SiGe (Pm, No. 6), aluminum substitutional on silicon (Al(Si)) (site 3 of 6), 1/12 substitution by GFN1-xTB (tight binding) -> calculated E_LUMO − E_HOMO 0.000 eV
In6N5P (Cm, No. 8), lead substitutional on indium (Pb(In)) (site 4 of 6), 1/18 substitution by r2SCAN -> calculated E_LUMO − E_HOMO 0.000 eV
GaAlAsSb (P3m1), Ti substituting for Al, 1 in 9 by PBEsol (remark: doubtful: the moment doesn't fit the electron count, so bands are partly filled on this k-mesh) -> calculated E_LUMO − E_HOMO 0.000 eV
SnGeSi6 (P-42m, No. 111), boron substitutional on germanium (B(Ge)), 1/4 substitution by LDA -> calculated E_LUMO − E_HOMO 0.000 eV
Bi3Te2Se (P3m1, No. 156), neutral antisite selenium on the bismuth sublattice (Se(Bi)) (site 6 of 6), periodic cell with 36 atoms by PBE+D3(BJ) -> calculated E_LUMO − E_HOMO 0.000 eV
Al6As5Sb (P3m1), Ge substituting for As (site 2 of 5), 5% Ge by r²SCAN0 -> calculated E_LUMO − E_HOMO 0.000 eV
HfTiS3Se (P3m1, No. 156) by optB86b-vdW -> calculated E_LUMO − E_HOMO 0.000 eV
CdHg3Te4 (Pmm2) by WC -> calculated E_LUMO − E_HOMO 0.020 eV
Cd10SSe9 (P1, No. 1), arsenic substitutional on selenium (As(Se)) (site 8 of 9), 1/18 substitution by LDA (remark: doubtful: the moment doesn't fit the electron count, so bands are partly filled on this k-mesh) -> calculated E_LUMO − E_HOMO 0.000 eV
InAs (indium arsenide) (Imm2, No. 44), +2.25% biaxial strain in the (110) plane by PBE -> calculated E_LUMO − E_HOMO 0.000 eV
Ga2TeSe (P-6m2, No. 187) by PBE+D3(BJ) -> calculated E_LUMO − E_HOMO 0.190 eV
CuCrO2 (copper chromium oxide) (C2/m, No. 12), manganese substitutional on chromium (Mn(Cr)), 1/8 substitution by PBEsol -> calculated E_LUMO − E_HOMO 0.137 eV
GeCrTe3, vanadium substitutional on chromium in a sheet, 25% V doping by HSE06 -> calculated E_LUMO − E_HOMO 1.014 eV, total magnetic moment per cell 11 Bohr magnetons, largest local spin magnetic moment μ_spin 3.439 Bohr magnetons
Ga7PAs4Sb2 (Cm, No. 8), neutral antisite antimony on the arsenic sublattice (Sb(As)) (site 2 of 4), periodic cell with 42 atoms by LDA -> calculated E_LUMO − E_HOMO 0.000 eV
MoSeS (P-3m1, No. 164), arsenic substitutional on sulfur (As(S)) (site 1 of 2), 1/12 substitution by LDA -> calculated E_LUMO − E_HOMO 0.000 eV
SnSiGe2 (P3m1, No. 156) by PBE+D3(BJ) -> calculated E_LUMO − E_HOMO 0.000 eV
Ga3Al3N2P4 (Cm, No. 8) by PBEsol -> calculated E_LUMO − E_HOMO 0.000 eV
B2NP (P3m1) by PBEsol -> calculated E_LUMO − E_HOMO 0.094 eV
BaCa2PbO (barium calcium lead oxide) (P4/mmm, No. 123), neutral lead vacancy (V(Pb)), periodic cell with 30 atoms by PBE -> calculated E_LUMO − E_HOMO 0.000 eV
Al4PAs3 (R3m, No. 160), gallium substitutional on aluminum (Ga(Al)) (site 1 of 4), in-plane biaxial strain of +3%, (0001) orientation (pseudocubic {111}), 1-in-16 substitution by LDA -> calculated E_LUMO − E_HOMO 0.983 eV
SnSi7 (tin silicide) (R3m, No. 160), cobalt substitutional on silicon (Co(Si)) (site 4 of 7), biaxial ε∥ = +1% on (0001), 14.3% Co by PBEsol -> calculated E_LUMO − E_HOMO 0.000 eV
rhombohedral graphite (C) (R-3m), O substituting for C, 1 in 32 by PBE0@PBE -> calculated E_LUMO − E_HOMO 1.395 eV
CsK3Hg4Sb4 (cesium potassium mercury antimonide) (P2/m, No. 10) by PBEsol -> calculated E_LUMO − E_HOMO 0.000 eV
trigonal Te (P3221, No. 154), +1% biaxial strain in the (0001) plane by optB88-vdW -> calculated E_LUMO − E_HOMO 0.000 eV
GaAl2Sb2As (P3m1, No. 156), neutral antisite arsenic on the aluminum sublattice (As(Al)) (next to 1 As and 3 Sb), periodic cell with 24 atoms by PBE -> calculated E_LUMO − E_HOMO 0.000 eV
BiSbTe3 (R3m, No. 160) by PBE+D3(BJ) -> calculated E_LUMO − E_HOMO 0.075 eV
Ba4Se3S5 (P1, No. 1), arsenic substitutional on sulfur (As(S)) (site 4 of 5), 1/15 substitution by LDA -> calculated E_LUMO − E_HOMO 0.000 eV
TiNI, sheet by LDA -> calculated E_LUMO − E_HOMO 0.095 eV
gray As, neutral arsenic self-interstitial (As(i)), periodic cell with 32 atoms by PBE -> calculated E_LUMO − E_HOMO 0.000 eV
InGa5PAs5 (P3m1) by PBE+D3(BJ) -> calculated E_LUMO − E_HOMO 0.073 eV
Cs2PdBr4 (P4/mmm), Se substituting for Br, 1 in 16 by SCAN -> calculated E_LUMO − E_HOMO 0.544 eV
Ge3Si (R-3m), neutral Ge interstitial, 32-atom cell by PBEsol -> calculated E_LUMO − E_HOMO 0.000 eV